Computed values

Q: What does r²SCAN shifted to the HSE06 gap give for ordered MgSiAs₁.₅P₀.₅ (C2, #5)?
A: The n∞ is 2.89, the clamped-ion dielectric permittivity ε(∞) is 8.37, the index of refraction at 589 nm is 3.23, the birefringence in the long-wavelength limit is 0.032, the birefringence at a wavelength of 589 nm is 0.078 and the direct optical absorption onset E_onset at 1 μm⁻¹ is 2.67 eV.

Task: estimate the r²SCAN+rVV10 shifted to the HSE06 gap result for C₆H₃ClF₅N (P-1, #2).
Answer: n∞ 1.64, clamped-ion dielectric permittivity ε(∞) 2.69, index of refraction at 589 nm 1.67, birefringence in the long-wavelength limit 0.284, birefringence at a wavelength of 589 nm 0.312 and Abbe number 30

Task: estimate the r²SCAN shifted to the HSE06 gap result for Li2PbF6 (P-31m).
Answer: n∞ 1.56, clamped-ion dielectric permittivity ε(∞) 2.43, index of refraction at 589 nm 1.58, birefringence in the long-wavelength limit 0.002, birefringence at a wavelength of 589 nm 0.002 and Abbe number 45

Task: estimate the r²SCAN+rVV10 shifted to the HSE06 gap result for Cs₂NaScP₂ (Ibam, #72).
Answer: n∞ 2.41, clamped-ion dielectric permittivity ε(∞) 5.82, index of refraction at 589 nm 2.75, birefringence in the long-wavelength limit 0.170, birefringence at a wavelength of 589 nm 0.399 and direct optical absorption onset E_onset at 1 μm⁻¹ 2.34 eV

Task: estimate the r²SCAN shifted to the HSE06 gap result for NaPdPtO₄ (Imma, #74).
Answer: n∞ 2.50, clamped-ion dielectric permittivity ε(∞) 6.25, index of refraction at 589 nm 2.91, birefringence in the long-wavelength limit 0.143, birefringence at a wavelength of 589 nm 0.481 and direct optical absorption onset E_onset at 1 μm⁻¹ 2.27 eV

Q: What does r²SCAN+U shifted to the HSE06 gap give for Mg3MnO4 (Pm-3m)?
A: The n∞ is 1.81, the clamped-ion dielectric permittivity ε(∞) is 3.27, the index of refraction at 589 nm is 1.84, the Abbe number is 42, the direct optical absorption onset E_onset at 1 μm⁻¹ is 4.42 eV and the computed energy difference ΔE (absorption onset minus band gap) is 0.86 eV.

Q: What does r²SCAN shifted to the HSE06 gap give for LiVRhGa (F-43m, #216)?
A: The n∞ is 5.43, the clamped-ion dielectric permittivity ε(∞) is 29.5, the index of refraction at 589 nm is 4.54, the direct optical absorption onset E_onset at 1 μm⁻¹ is 1.05 eV, the computed energy difference ΔE (absorption onset minus band gap) is 0.03 eV and the direct optical absorption onset E_onset at 10 μm⁻¹ is 1.27 eV.

Q: What does r²SCAN shifted to the HSE06 gap give for Tl₃Sc(AsO₄)₂ (P-3m1, #164)?
A: The n∞ is 2.04, the clamped-ion dielectric permittivity ε(∞) is 4.18, the index of refraction at 589 nm is 2.11, the birefringence in the long-wavelength limit is 0.019, the birefringence at a wavelength of 589 nm is 0.023 and the Abbe number is 24.

Task: estimate the r²SCAN+rVV10 shifted to the HSE06 gap result for Ba5Ga4Se10 (Fmm2).
Answer: n∞ 2.48, clamped-ion dielectric permittivity ε(∞) 6.17, index of refraction at 589 nm 2.65, birefringence in the long-wavelength limit 0.033, birefringence at a wavelength of 589 nm 0.044 and Abbe number 11

Task: estimate the r²SCAN shifted to the HSE06 gap result for Rb₂NaAlO₃ (C2/m, #12).
Answer: n∞ 1.63, clamped-ion dielectric permittivity ε(∞) 2.67, index of refraction at 589 nm 1.66, birefringence in the long-wavelength limit 0.019, birefringence at a wavelength of 589 nm 0.021 and Abbe number 42

Task: estimate the r²SCAN+rVV10 shifted to the HSE06 gap result for beta-CsBiS2 (P21/c).
Answer: n∞ 2.42, clamped-ion dielectric permittivity ε(∞) 5.87, index of refraction at 589 nm 2.65, birefringence in the long-wavelength limit 0.240, birefringence at a wavelength of 589 nm 0.333 and direct optical absorption onset E_onset at 1 μm⁻¹ 2.63 eV

Q: What does r²SCAN+U shifted to the HSE06 gap give for Ag₂CuFeF₇ (C2/c, #15)?
A: The n∞ is 1.69, the clamped-ion dielectric permittivity ε(∞) is 2.85, the index of refraction at 589 nm is 1.74, the birefringence in the long-wavelength limit is 0.087, the birefringence at a wavelength of 589 nm is 0.127 and the Abbe number is 13.